At the r2SCAN+rVV10 level, CaBi3O6 (R-3) shows a ρ_calc of 8.03 g/cm³, a formation energy ΔEcp relative to the most competing phases of 97 meV per atom, a crystal binding energy relative to isolated atoms of 4.31 eV/atom and a density of states at the Fermi energy of 0.25 per eV per atom.

At the r²SCAN level, an ε1-Cu3Ge(021) slab (Pmmn) shows a work function φ of 4.6 eV. Measurements on Cu3Ge (ε1 (orthorhombic), Pmmn) find a work function of 4.47 eV (film, epitaxial on c-plane sapphire, twinned, average over surface, KPFM).

According to r²SCAN, the (11-20) surface of CaAcAl (P63/mmc) has a surface formation energy of 0.8 J/m^2.

At the r²SCAN level, a Ca2Pd9Ge3(10-1) slab (C2/c) shows a r2SCAN E_ads(H2S, molecular) of -0.79 eV.

According to r2SCAN+U+rVV10, Ti2VO5 (C2/c) has a bulk elastic modulus of 194 GPa.

At the r²SCAN level, the Ne_i defect in Sc5Zr3N8 (R-3m) shows a binding energy Eb of one inserted Ne atom of -6.23 eV, an effective volume of one added neon atom of 13.2 Å^3 and a change in total magnetization of the cell upon insertion of one Ne atom of 0.00 μ_B.

According to r2SCANh, AgPb15Zr16O48 (R3) has an E_form of -2.7 eV/atom.

At the r2SCAN+rVV10 level, Hf2Cu2In (P42/mnm) shows an E_form of -0.3 eV/atom.

At the r²SCAN level, Zn16Hf15VO48 (P1) shows a modulus of rigidity of 77 GPa and a tensile modulus of 204 GPa.

At the r²SCAN level, Sc2Cu3Si (P63/mmc) shows an average volume per atom of 15 Å3/atom.

According to r²SCAN, Ni15O16 (C2/m) (remark: the magnetic order is undecided) has a max. atomic moment of 1.58 μ_B, a Js of 0.00 T, an abs(P(EF)) of 100 % and a magnetic energy difference ΔE = E_other − EFM (lowest-energy other order) of -129 meV per magnetic atom.

According to r²SCAN, NiAs-type IrSb has a modulus of rigidity of 68 GPa and a tensile modulus of 182 GPa.

At the r2SCAN, against HSE06's band edges level, the Mg_Er defect in Ba2ErBiO6 (C2/m) (remark: 4f levels left out) shows a donor level below the CBM of 2.73 eV, an EA − EV of 0.93 eV and a deepest defect transition level, from the nearer of the VBM and CBM of 0.93 eV.

According to r2SCAN+rVV10, an In2Zr3Te6(10-1) slab (C2/m) has a work function φ of 4.1 eV.

According to r²SCAN, a chalcopyrite MgSiAs2(110) slab (remark: on (110), C next to Si, H to As) has an E_ads(dissociated CH4, adjacent fragments, r2SCAN) of -0.64 eV.

At the r²SCAN level, IrIn3 (Pnma) shows a modulus of rigidity of 41 GPa and a tensile modulus of 109 GPa.